Computed values

Compound  Functional  Spin moment of Cu [μB]
Tl-2212 (Tl-2212)  r²SCAN+D4  0.43